Calculated properties

rev-vdW-DF2 gives an adlayer of cod on Al/Cu-terminated η2-CuAl(001) (axes b < c < a) (1.48 nm² cell, cod: 1,5-cyclooctadiene) an electron work function at a surface coverage of 2.7 nm⁻² of 4.49 eV and an average QTAIM (Bader) charge per adsorbate at 2.7 nm⁻² of -1.26 e.
ωB97M-V/SMD//B3LYP-D4 gives the first intermediate in the aqueous cleavage of the Si-N bond of Si(SiH3)2(NH2)-NHSiH3 (a cluster model of silicon-rich nitride) by H3PO4 (3 further explicit waters, etchant at 1 mol/L, associative path; at this point: adduct) a Wiberg index of the scissile Si–N bond to the leaving group of 0.77, a net atomic charge of the silicon centre from intrinsic atomic orbitals of 0.93 e, an IAO atomic charge on the departing N atom of -1.14 e and a Wiberg bond order (WBO) of the new silicon–oxygen bond of 0.45.
r2SCAN on HSE06 geometries gives Au at the Si position in 4H-silicon carbide (#186) (4H polytype, charge 0, spin 3/2, on the hexagonal site of Si, about C3v symmetry, nucleus: Si with 4 C at 1.85 to 1.89 Å, 3.11 Å from the atom with the most spin, mean of 6 alike) an atomic spin population (Voronoi partitioning) of 0.016 electrons.
r2SCAN+rVV10 gives the reaction H2(g) + CH3* → H* + CH4(g) (exchange with a surface group; the molecule's H atom bonds to the surface group's C atom, and the rest of the molecule stays on the surface) at a surface Ga atom on otherwise clean GaAs(111)A with the 2×2 reconstruction (H on an adjacent As, 1.66 nm² surface cell) a Bader charge of the reacting C atom at the transition state of -0.42 e.
PBEsol ΔSCF on r2SCAN+rVV10 geometries gives a surface N atom (bonded to H and Si, and to W of the adsorbate; level with the adsorbate-free surface's top heavy atom) beside reacted WF6 (split into F5W (on N) and F (on Si)) on a-Si3N4 whose surface holds 4.3 F and 4.3 NH per nm² (adsorbed at a surface density of 0.86 × 10¹⁴ per cm²) (remark: its lab check passed, but had no case like this; one small patch, and a learned potential made the glass; the surface is metastable, as it has a lower form; other products may be lower) a N 1s core ionization energy (relative to the vacuum level of the surface with no adsorbate, calibrated using one experimental peak) of 403.53 eV and a N 1s binding energy shift relative to the substrate peak of 0.60 eV.
DFT (r2SCAN) gives an N atom (bonded to 5 Ta at 2.11 to 2.28 Å; 2.5 Å from the defect's centre; in the electrode's outer plane) at interstitial O (1.9 Å into the amorphous HfO2 from the electrode's outer plane) in a stack of amorphous HfO2 capacitor with TaN(001) electrodes and 4.8 excess O atoms per nm² (remark: one small model of the interface; the stack has a lower, rebuilt form; includes a wider rearrangement of the stack) a nitrogen net charge from Bader partitioning of the ground-state density of -1.78 e.
r2SCAN+rVV10 predicts that Li on Hf's site in 1T-HfS2 (P-3m1) has a d_min(Li–S), q = +1 of 2.31 Å, a distance of the Li atom from the lattice site, charge +1 of 0.53 Å, a d_min(Li–S), q = -1 of 2.37 Å, a distance of the Li atom from the lattice site, charge -1 of 0.46 Å, a d_min(Li–S), q = -3 of 2.60 Å and a distance of the Li atom from the lattice site, charge -3 of 0.02 Å.
DFT (r2SCAN) predicts that an O atom (bonded to 3 In; 3.55 Å from the defect) at interstitial H (charge +1; as a hydroxyl; nearest metals Zn at 2.5 Å, In at 2.8 Å, In at 2.9 Å, In at 3.0 Å and In at 3.0 Å) in a-InGaZnO (In:Ga:Zn = 10:1:1) (remark: not checked against measurements; a learned potential made the glass; the structure isn't a minimum in HSE06; includes a lasting rearrangement of the glass; without the cell's charged background, about 0.2 eV higher per unit of positive charge; with the core hole its sign may differ) has an O 1s XPS binding energy shift (initial-state approximation) referenced to the mean of all O sites in the defect-free film of -0.18 eV and an initial-state ΔBE(O 1s) vs. the same atom without the defect of 0.05 eV.
DFT (PBEsol) predicts that Mg_3/θ-TaN(0001):NH (1 ML, on the next N sites) (minimum-energy surface-parallel geometry) (remark: an idealized termination) has a shortest Mg-Mg internuclear distance in the cluster of 2.95 Å, a minimum distance to surface N atoms of 2.05 Å, a total Bader charge of the cluster of 3.52 e, a ms of the cluster (Hirshfeld, net) of 0.0 μ_B and an adhesion energy from a single-point free-cluster reference at the supported geometry (positive if bound) of 4.31 eV.
RPBE//rev-vdW-DF2 gives the reaction Ni(tmeda)Cl2* → Ni(CH3N(CH3)CH2CHN(CH3)CH3)Cl2* + H* on Al/Ni-terminated NiAl(110) precovered with 21.9 Ni per nm² (1.64 nm² cell, tmeda: tetramethylethylenediamine) (remark: may include the slab's own magnetism; the program warned about an electronic state; an adsorbed state may be short-lived; the barrier may be too low, as DFT didn't follow the whole path; may be bound too weakly, as this method favours another spin) a reaction barrier measured from the adsorbed reactant of 1.57 eV.
DFT (r2SCAN) gives amorphous indium gallium zinc oxide (In:Ga:Zn = 4:1:1 in atomic ratio) with interstitial hydrogen (remark: a learned potential made the glass; the activation energy is too high, to judge by measurements) a sample-to-sample standard deviation of the long-range migration barrier out of the deepest site, charge state +1 of 0.20 eV.
r2SCAN+rVV10 gives a 6-layer stack of WS2 in AbA BcB AbA BcB CaC BcB stacking (sites lettered from the bottom, anions in capitals) (remark: not checked against measurements) a difference in mean electrostatic potential at the atomic sites (layer 5 minus layer 4, counted from the bottom) of -55.0 mV, an interlayer electron transfer from layer 4 up to layer 5 of 1.72 ×10¹² cm⁻², a difference in mean electrostatic potential at the atomic sites (layer 6 minus layer 5, counted from the bottom) of 45.9 mV and an interlayer electron transfer from layer 5 up to layer 6 of -1.65 ×10¹² cm⁻².
DFT (LDA) gives tetragonal (P42/nmc) Hf0.5Zr0.5O2 doped with Sr on 3.12% of the cation sites, with compensating vacancies on 1.56% and uncompensated vacancies on 3.12% of the O sites (σ = 0, single SQS configuration, Zr16Hf15SrO61) (remark: not checked against measurements; the tetragonal cell is distorted, and is tetragonal only on average) a direction-averaged optical permittivity of 5.94.
DFT (r2SCAN) gives a Zn atom (bonded to 4 O; 2.81 Å from the defect) at an O vacancy (charge +2; the missing O was bonded to 2 In and 2 Zn; nearest metals Zn at 2.1 Å, In at 2.2 Å, In at 2.6 Å, Zn at 2.8 Å and Zn at 3.1 Å) in a-InGaZnO (In:Ga:Zn = 5:1:6) (remark: such values missed their lab check; a learned potential made the glass) a zinc-67 quadrupolar coupling C_Q of 44.2 MHz and an asymmetry parameter of the nuclear quadrupole interaction of 0.48.
r2SCAN molecular dynamics gives one impact of a neutral 25 eV Ar atom on hydroxylated monoclinic HfO2(-111), with 2.3 terminal OH, 2.3 bridging OH and 2.3 H2O per nm² (normal-incidence trajectory, lateral offset 1.16 Å from H (0.2 Å above top) and 1.18 Å from O (0.3 Å below top), T = 0 K, evaluated when the force on the projectile is greatest) (remark: one trajectory, not a mean) a force on the bombarding species of 21.8 eV/Å, a rNN(projectile–Hf) of 1.96 Å and a projectile depth below the topmost host atom (negative if above) of 1.48 Å.
RPBE-D3//r2SCAN+rVV10 predicts that N2H4 adsorbed on bare In0.5Ga0.5As(110) (coverage 0.69 per nm², intact) (remark: the same calculation in r2SCAN+rVV10 missed its lab check; the alloy is an ordered stand-in) has an adsorption energy E_ads (negative = exothermic) of -1.14 eV.